Simulation summary

We ran r²SCAN on the Zr-Ni-Sn compound ZrNi2Sn (space group #194) (fixed ZrNi2Al cell) and found that its calculated band gap is 0.00 eV. Experiment gives unstrained ZrNi2Sn (Heusler, Fm-3m) a band gap of 0 eV (a metal, no gap).

When the Ni-Ag-Ga-Al compound NiAgGaAl (space group #216) is calculated with HSE06, the calculated band gap is 0.00 eV.

When AuS2Cl (space group #20) is calculated with DD-r2SCANH, the calculated band gap is 1.80 eV.

We ran HSE06 on Mn4BC (space group #97) and found that its calculated band gap is 0.00 eV.

When the Sr-Pd-Au compound SrPdAu4 (space group #216) is calculated with HSE06, the calculated band gap is 0.00 eV.

When InB3P4 (space group R3m) (at 10 GPa) is calculated with GFN1-xTB (tight binding), the calculated band gap is 0.00 eV.

When gallium aluminum arsenide (GaAl2As3) (space group #157) is calculated with PBEsol+D3, the calculated band gap is 1.09 eV.

When strontium lanthanum iron oxide (Sr2LaFeO6) (space group #225) is calculated with GW (G0W0@r2SCAN) (remark: not the ground state), the calculated band gap is 2.22 eV.

When Al4As2PSb (space group #82) (fixed Ga4As2PSb cell) is calculated with HSE06, the calculated band gap is 1.69 eV.

We ran HSE06 on the Y-In compound Y2In (space group #194) (ε = +2.4% along [1-100], all other strain components zero) and found that its calculated band gap is 0.00 eV.

When Mo2NbRu2Cu (space group P4mm) is calculated with HSE06, the calculated band gap is 0.00 eV.

When beryllium zinc telluride (BeZn3Te4) (space group #115) is calculated with HSE06, the calculated band gap is 2.64 eV.

When ordered Sn0.5Ge0.5O2 (space group #119) ((001) plane strained biaxially by -1.6%) is calculated with evGW@r2SCAN, the calculated band gap is 4.17 eV.

When Be2Zn3CdSe2S2Te2 (space group #1) is calculated with HSE06, the calculated band gap is 2.31 eV.

We ran PBEsol on Lu2AsBi (space group R-3m) (+2.4% biaxial strain in the (0001) plane) and found that its calculated band gap is 0.00 eV.

We ran HSE06 on TaWGeSi3 (space group #99) ((100) plane strained biaxially by +0.8%) and found that its calculated band gap is 0.00 eV.